Computed values

Formula & Symmetry & Case & Functional & Remark & Result \\
\hline
PtCu2Al2 & P3m1 & neutral Pt vacancy, 30-atom cell, from the pure elements & r2SCAN meta-GGA & - & defect formation enthalpy ΔH$_f$ 3.17 eV \\
GaAl$_3$P$_4$ & Pmm2, #25 & substitutional Hg impurity at the Al site (Hg$_\text{Al}$) (site 1 of 2), 1 out of 12 & vdW-DF3-opt2 & doubtful: it includes the strain energy of another functional's geometry & substitution energy E$_{sub}$ 2.58 eV \\
Y$_2$LuScO$_6$ & P2$_1$/c, #14 & - & r2SCAN meta-GGA & - & enthalpy of formation -3.83 eV atom⁻¹ \\
Sn$_5$Ge$_7$ & P3m1, #156 & neutral missing Ge atom (v$_\text{Ge}$) (site 7 of 7), supercell of 36 atoms, under tin-rich conditions & r2SCAN meta-GGA & - & defect formation enthalpy ΔH$_f$ 2.03 eV \\